Calculated properties

Calculations on the point defect Sn_In in trigonal AlInLa2Pd4 (space group P-3m1, no. 164) (1 in 4) with HSE06 yield a density of states within about 0.4 eV of the Fermi level of 0.409 states/eV per atom.
Calculations on the (110) cubic InMgRh2 surface (space group Fm-3m, no. 225) (6.6 Å film) with PBEsol yield a work function of 4.6 eV.
With r²SCAN, we obtain for the (010) orthorhombic CrN3Zr2 surface (space group Immm, no. 71) (9.0 Å film) a surface energy of 1.3 J/m².
With optB88-vdW, we obtain for the (100) surface of NbVB (space group I4/mmm) (8.2 Å film) a work function of 3.7 eV.